First-principles data

## o-ZrO2 (Pca2₁, polar) with 1.56% of O sites vacant and uncompensated, (001) film at +2% biaxial strain, Zr32O63 cell, uniform polarization reversal with the polar and spacer layers swapping roles
LDA results
remark: the same calculation in r2SCAN+rVV10 missed its lab check; real films switch at far lower fields
homogeneous-switching coercive field from the path's steepest slope, forward: 28.5 MV/cm
backward intrinsic coercive field (maximum-slope estimate from the switching path): 25.6 MV/cm

## Mg-Hf co-doped wurtzite AlN with 16.7% Mg and 16.7% Hf on the cation sites, (0001) film at 0% biaxial strain, one quasi-random Al32Mg8Hf8N48 cell, uniform polarization reversal through the layered hexagonal structure
LDA results
remark: the same calculation in r2SCAN+rVV10 missed its lab check; real films switch at far lower fields
homogeneous-switching coercive field from the path's steepest slope, forward: 21.8 MV/cm
backward intrinsic coercive field (maximum-slope estimate from the switching path): 21.3 MV/cm

## wz-AlN with O impurities on 6.25% of anion lattice sites, compensated by vacancies on 2.08% of cation lattice sites, (0001) film at -3% biaxial strain, Al47N45O3 cell, uniform polarization reversal through the layered hexagonal structure
PBEsol results
remark: the same calculation in r2SCAN+rVV10 missed its lab check; real films switch at far lower fields
homogeneous-switching coercive field from the path's steepest slope, forward: 48.4 MV/cm
backward intrinsic coercive field (maximum-slope estimate from the switching path): 48.4 MV/cm

## polar Pca2₁ Hf0.5Zr0.5O2 with cation-site fractions of 12.5% Y and 6.25% Mo, stress-free, one quasi-random Hf13Zr13Y4Mo2O64 cell, uniform polarization reversal through the tetragonal structure
PBEsol results
remark: the same calculation in r2SCAN+rVV10 missed its lab check; the tetragonal structure is distorted; real films switch at far lower fields
homogeneous-switching coercive field from the path's steepest slope, forward: 9.4 MV/cm
backward intrinsic coercive field (maximum-slope estimate from the switching path): 9.0 MV/cm

## strontium-doped ZrO2 in the polar Pca2_1 phase, Sr on 6.25% of cation sites with compensating V_O on 3.12% of O sites, (111) film at -2% biaxial strain, one quasi-random Zr30Sr2O62 cell, uniform polarization reversal with oxygen crossing the cation planes, through Pbcm
PBEsol results
remark: the same calculation in r2SCAN+rVV10 missed its lab check; real films switch at far lower fields
homogeneous-switching coercive field from the path's steepest slope, forward: 13.5 MV/cm
backward intrinsic coercive field (maximum-slope estimate from the switching path): 16.0 MV/cm

## Zn-doped wurtzite BeO with Zn on 41.7% of cation sites, stress-free, one quasi-random Be28Zn20O48 cell, uniform polarization reversal through the layered hexagonal structure
PBEsol results
remark: the same calculation in r2SCAN+rVV10 missed its lab check; real films switch at far lower fields
homogeneous-switching coercive field from the path's steepest slope, forward: 35.5 MV/cm
backward intrinsic coercive field (maximum-slope estimate from the switching path): 34.5 MV/cm

## polar orthorhombic (Pca21) HfO2 with La on 6.25% of the cation sites and Nb on 6.25% of the cation sites, (001) film at +2% biaxial strain, one quasi-random Hf28La2Nb2O64 cell, uniform polarization reversal with oxygen crossing the cation planes, through Pbcm
r2SCAN results
remark: the same calculation in r2SCAN+rVV10 missed its lab check; real films switch at far lower fields
homogeneous-switching coercive field from the path's steepest slope, forward: 17.6 MV/cm
backward intrinsic coercive field (maximum-slope estimate from the switching path): 17.1 MV/cm

## polar Pca2₁ Hf0.5Zr0.5O2 with cation-site fractions of 6.25% Ca and 12.5% Ta, stress-free, one quasi-random Hf13Zr13Ta4Ca2O64 cell, uniform polarization reversal with oxygen crossing the cation planes, through Pbcm
r2SCAN+rVV10 results
remark: this method missed its lab check; real films switch at far lower fields
homogeneous-switching coercive field from the path's steepest slope, forward: 16.9 MV/cm
backward intrinsic coercive field (maximum-slope estimate from the switching path): 19.7 MV/cm

## polar orthorhombic (Pca21) ZrO2 with Nd on 6.25% of the cation sites and compensating vacancies on 1.56% of the O sites, (001) film at -2% biaxial strain, one quasi-random Zr30Nd2O63 cell, uniform polarization reversal through the tetragonal structure
r2SCAN results
remark: the same calculation in r2SCAN+rVV10 missed its lab check; real films switch at far lower fields
homogeneous-switching coercive field from the path's steepest slope, forward: 8.3 MV/cm
backward intrinsic coercive field (maximum-slope estimate from the switching path): 3.4 MV/cm

## Zn-Hf co-doped wurtzite AlN with 16.7% Zn and 16.7% Hf on the cation sites, (0001) film at 0% biaxial strain, one quasi-random Al32Zn8Hf8N48 cell, uniform polarization reversal through the layered hexagonal structure
LDA results
remark: the same calculation in r2SCAN+rVV10 missed its lab check; real films switch at far lower fields
homogeneous-switching coercive field from the path's steepest slope, forward: 25.9 MV/cm
backward intrinsic coercive field (maximum-slope estimate from the switching path): 25.7 MV/cm

## magnesium-doped HfO2 in the polar Pca2_1 phase, Mg on 6.25% of cation sites with compensating V_O on 3.12% of O sites, (111) film at +2% biaxial strain, one quasi-random Hf30Mg2O62 cell, uniform polarization reversal with oxygen crossing the cation planes, through Pbcm
r2SCAN results
remark: the same calculation in r2SCAN+rVV10 missed its lab check; real films switch at far lower fields
homogeneous-switching coercive field from the path's steepest slope, forward: 23.5 MV/cm
backward intrinsic coercive field (maximum-slope estimate from the switching path): 17.6 MV/cm

## Mg-Ta co-doped wurtzite GaN with 8.33% Mg and 4.17% Ta on the cation sites, stress-free, one quasi-random Ga42Mg4Ta2N48 cell, uniform polarization reversal through the layered hexagonal structure
LDA results
remark: the same calculation in r2SCAN+rVV10 missed its lab check; real films switch at far lower fields
homogeneous-switching coercive field from the path's steepest slope, forward: 33.7 MV/cm
backward intrinsic coercive field (maximum-slope estimate from the switching path): 34.7 MV/cm